Crystal	Space group	System	Theory	Remark	Result
C	Fd-3m	Be on C's site next to Sn on C's site, charge +1, spin 1/2, about Cs symmetry, nucleus: C with 3 C at 1.52 to 1.56 Å, 1 Be at 1.70 Å and 1 Sn at 2.25 Å, 3.11 Å from the atom with the most spin, mean of 2 alike	r2SCAN on HSE06 geometries	-	net spin on the atom (in its Voronoi cell) 0.070 electrons
Si-doped orthorhombic Pbcn Hf₀.₇₅Zr₀.₂₅O₂ with 3.12% of cation sites doped	-	stress-free, one quasi-random Hf23Zr8SiO64 cell	r2SCAN+rVV10	-	mean Bader charge of Si 3.31 e; mean Bader charge of Hf 2.74 e; mean Bader charge of Zr 2.71 e; mean Bader charge of O -1.37 e
the reaction AlH2(Cp)* → AlH2* + (Cp)* on Al-terminated NiAl(100)	-	-	r2SCAN+rVV10//rev-vdW-DF2	the same calculation in rev-vdW-DF2 missed its lab check; the barrier may be far too high, as the top wasn't joined to the reactant; no saddle, as the path falls straight to the products	energy of the proposed path's top relative to the gas-phase reactant -3.27 eV
amorphous Ga-Zn oxide (Ga:Zn = 1:1)	-	O atom (bonded to 1 Ga and 2 Zn; 3.85 Å from the defect) at an O vacancy holding two H (charge +2; as one H on metal and a hydroxyl; the missing O was bonded to 2 Ga and 1 Zn; nearest metals Zn at 1.7 Å, Ga at 1.8 Å, Ga at 3.0 Å, Ga at 3.1 Å and Ga at 3.6 Å)	HSE06 on r2SCAN geometries	such values missed their lab check; a learned potential made the glass; includes a lasting rearrangement of the glass	quadrupole coupling C_Q of ¹⁷O 4.97 MHz